DFT results

| compound | symmetry | functional | m_e* [mₑ] |
|---|---|---|---|
| ordered Ba0.375Sr0.625Ge2 | Pm, monoclinic | r2SCAN | 0.28 |